First-principles data

r²SCAN predicts that Ca3PdAu8 [R3m] has a reflectivity (450 nm) of 57 %, a reflectivity (550 nm) of 56 %, a reflectivity (633 nm) of 61 % and a reflectivity (650 nm) of 64 %.
r²SCAN gives LuPdAs [P-62m] a reflectivity (450 nm) of 44 %, a reflectivity (550 nm) of 43 %, a reflectivity (633 nm) of 48 % and a reflectivity (650 nm) of 48 %.
r2SCAN+rVV10 predicts that TiBi4 [P4/mcc] has a reflectivity (450 nm) of 58 %, a reflectivity (550 nm) of 57 %, a reflectivity (633 nm) of 60 % and a reflectivity (650 nm) of 59 %.
r²SCAN predicts that ScNiRu2C [P4/mmm] has a reflectivity (450 nm) of 50 %, a reflectivity (550 nm) of 50 %, a reflectivity (633 nm) of 52 % and a reflectivity (650 nm) of 53 %.
r²SCAN gives Au10Al2Bi [Fmmm] a reflectivity (450 nm) of 62 %, a reflectivity (550 nm) of 71 %, a reflectivity (633 nm) of 72 % and a reflectivity (650 nm) of 73 %.
r²SCAN predicts that Sc3ZrP4 [Cmmm] has a reflectivity (450 nm) of 42 %, a reflectivity (550 nm) of 41 %, a reflectivity (633 nm) of 37 % and a reflectivity (650 nm) of 36 %.
r2SCAN+rVV10 gives Zr2BiSb [P63/mmc] a reflectivity (450 nm) of 47 %, a reflectivity (550 nm) of 45 %, a reflectivity (633 nm) of 47 % and a reflectivity (650 nm) of 48 %.
r²SCAN gives YGa5Al [P4/mmm] a reflectivity (450 nm) of 79 %, a reflectivity (550 nm) of 77 %, a reflectivity (633 nm) of 76 % and a reflectivity (650 nm) of 76 %.
r²SCAN predicts that LaPtGa [Pnma] has a reflectivity (450 nm) of 45 %, a reflectivity (550 nm) of 46 %, a reflectivity (633 nm) of 51 % and a reflectivity (650 nm) of 53 %.
r2SCAN+rVV10 predicts that AuSe2Br [Cm] has a reflectivity (450 nm) of 46 %, a reflectivity (550 nm) of 47 %, a reflectivity (633 nm) of 50 % and a reflectivity (650 nm) of 51 %.
r²SCAN predicts that molybdenum iron boride (Mo2FeB2) [Immm] has a reflectivity (450 nm) of 51 %, a reflectivity (550 nm) of 56 %, a reflectivity (633 nm) of 59 % and a reflectivity (650 nm) of 60 %.
r²SCAN gives MnRh3Zn4 [P4/mmm] a reflectivity (450 nm) of 54 %, a reflectivity (550 nm) of 54 %, a reflectivity (633 nm) of 56 % and a reflectivity (650 nm) of 56 %.
r²SCAN gives La2AgZn [Pmm2] a reflectivity (450 nm) of 55 %, a reflectivity (550 nm) of 61 %, a reflectivity (633 nm) of 62 % and a reflectivity (650 nm) of 62 %.
r²SCAN predicts that Sr2CaZn3Sn4 [P-4m2] has a reflectivity (450 nm) of 55 %, a reflectivity (550 nm) of 49 %, a reflectivity (633 nm) of 54 % and a reflectivity (650 nm) of 55 %.
r²SCAN predicts that Mo2RuB2 [Pnnm] has a reflectivity (450 nm) of 56 %, a reflectivity (550 nm) of 59 %, a reflectivity (633 nm) of 64 % and a reflectivity (650 nm) of 65 %.
r²SCAN predicts that MgZr2Ga9 [P4/mmm] has a reflectivity (450 nm) of 69 %, a reflectivity (550 nm) of 66 %, a reflectivity (633 nm) of 69 % and a reflectivity (650 nm) of 69 %.
r²SCAN gives Sc2Mg6Zr [P6/mmm] a reflectivity (450 nm) of 54 %, a reflectivity (550 nm) of 66 %, a reflectivity (633 nm) of 66 % and a reflectivity (650 nm) of 67 %.
r²SCAN predicts that Rh3Bi [Pm-3m] has a reflectivity (450 nm) of 70 %, a reflectivity (550 nm) of 73 %, a reflectivity (633 nm) of 66 % and a reflectivity (650 nm) of 65 %.
r²SCAN gives Ti5PtSb3 [P63/mcm] a reflectivity (450 nm) of 42 %, a reflectivity (550 nm) of 49 %, a reflectivity (633 nm) of 51 % and a reflectivity (650 nm) of 53 %.
r²SCAN gives BaAu9Zn3 [C2/m] a reflectivity (450 nm) of 62 %, a reflectivity (550 nm) of 72 %, a reflectivity (633 nm) of 75 % and a reflectivity (650 nm) of 75 %.
r²SCAN predicts that MgGaAl4 [Cmmm] has a reflectivity (450 nm) of 89 %, a reflectivity (550 nm) of 87 %, a reflectivity (633 nm) of 85 % and a reflectivity (650 nm) of 84 %.
r²SCAN gives YCu3Ga4 [P4/mmm] a reflectivity (450 nm) of 60 %, a reflectivity (550 nm) of 56 %, a reflectivity (633 nm) of 59 % and a reflectivity (650 nm) of 60 %.
r²SCAN predicts that Cu6AuSn [P-6m2] has a reflectivity (450 nm) of 56 %, a reflectivity (550 nm) of 67 %, a reflectivity (633 nm) of 80 % and a reflectivity (650 nm) of 82 %.
r²SCAN predicts that TiVGa2 [P4/mmm] has a reflectivity (450 nm) of 47 %, a reflectivity (550 nm) of 47 %, a reflectivity (633 nm) of 50 % and a reflectivity (650 nm) of 50 %.
r²SCAN predicts that La2AgAu3Sn4 [P-4m2] has a reflectivity (450 nm) of 54 %, a reflectivity (550 nm) of 55 %, a reflectivity (633 nm) of 55 % and a reflectivity (650 nm) of 55 %.
r²SCAN predicts that Ni [I4/mmm] has a reflectivity (450 nm) of 70 %, a reflectivity (550 nm) of 65 %, a reflectivity (633 nm) of 68 % and a reflectivity (650 nm) of 69 %.
r²SCAN predicts that PdPt2In4 [R-3m] has a reflectivity (450 nm) of 52 %, a reflectivity (550 nm) of 58 %, a reflectivity (633 nm) of 61 % and a reflectivity (650 nm) of 62 %.
r²SCAN predicts that Y8AsP4S3 [R-3m] has a reflectivity (450 nm) of 28 %, a reflectivity (550 nm) of 23 %, a reflectivity (633 nm) of 18 % and a reflectivity (650 nm) of 16 %.
r²SCAN gives Ag2Au8In [C2/m] a reflectivity (450 nm) of 50 %, a reflectivity (550 nm) of 77 %, a reflectivity (633 nm) of 85 % and a reflectivity (650 nm) of 85 %.
r²SCAN predicts that CeCoAl [C2/m] has a reflectivity (450 nm) of 46 %, a reflectivity (550 nm) of 50 %, a reflectivity (633 nm) of 50 % and a reflectivity (650 nm) of 50 %.
r²SCAN gives CaCu2As2 [I4/mmm] a reflectivity (450 nm) of 42 %, a reflectivity (550 nm) of 42 %, a reflectivity (633 nm) of 41 % and a reflectivity (650 nm) of 41 %.
r²SCAN gives Li2IrPdN [P4/mmm] a reflectivity (450 nm) of 60 %, a reflectivity (550 nm) of 62 %, a reflectivity (633 nm) of 54 % and a reflectivity (650 nm) of 52 %.